DFT results

Q: What does r2SCAN give for Ca2Au5Sn intermetallic (space group I4mm, No. 107)?
A: The formation energy from the elements is -0.5 eV/atom.

Task: estimate the r2SCAN result for yttrium nickel phosphide (YNiP2) (space group I-4m2, No. 119) (remark: metallic, and in good metals electrons carry most of the heat).
Answer: electronic thermal conductivity from the Wiedemann–Franz law at room temperature 35 W/m·K, Pugh's ratio B/G 1.49, longitudinal acoustic velocity 6.80 km s⁻¹, transverse sound velocity 4.05 km s⁻¹, average acoustic velocity 4.48 km s⁻¹, T_Debye 523 K and glass limit of κ_lat 1.3 W/m·K

Task: estimate the r2SCAN result for ScMg2Pd2 intermetallic (space group C2/m, No. 12).
Answer: elastic constant C46 -14.2 GPa

Q: What does r2SCAN give for copper chromium hafnium sulfide (CuCrHfS4) (space group Imma, No. 74)?
A: The Cr-projected spin moment magnitude from a calculation with spin-orbit coupling is 2.76 Bohr magnetons.

Q: What does r2SCAN give for Ca2Mg3In2 (space group C2/m)?
A: The 450 nm reflectance is 63 %, the 550 nm reflectance is 66 %, the 633 nm reflectance is 68 % and the 650 nm reflectance is 68 %.

Q: What does HSE06 give for RbPbAsO4 (space group P21/m, No. 11)?
A: The calculated electronic band gap is 4.6 eV.

Q: What does HSE06 give for calcium iron oxide (CaFeO3) (space group R-3c, No. 167)?
A: The calculated single-spin-channel band gap is 2.39 eV.

Task: estimate the r2SCAN result for Y2Zn3 intermetallic (space group Immm, No. 71).
Answer: n(Y 4d) per atom summed over filled states 2.5, band center ε_4d − EF of occupied Y states -1.57 eV, n(Zn 3d) per atom summed over filled states 9.9 and band center ε_3d − EF of occupied Zn states -7.29 eV